First-principles data

## Ni3HgAl2 [P4/mmm, No. 123]
DFT (r2SCAN) results
length of lattice vector a: 2.898 Å
length of lattice vector c: 9.223 Å
density: 9.233 g/cc
avg. NN distance rNN: 2.501 Å
average bond length from Al to its 8 closest atoms: 2.463 Å